Calculated properties

Bi2CuO4 (P4/ncc) by r2SCAN+U → site magnetic moment (max.) 0.65 Bohr magnetons, net magnetization 0.00 T, energy by which FM order is favored over the best competing order -7 meV per magnetic atom [expt.: ordered moment 0.63 μB (for Cu, very low temperature)]
SrV10O15 (Cmce) by r2SCAN+U (remark: the magnetic order is undecided) → site magnetic moment (max.) 1.73 Bohr magnetons, net magnetization 0.00 T, energy by which FM order is favored over the best competing order -58 meV per magnetic atom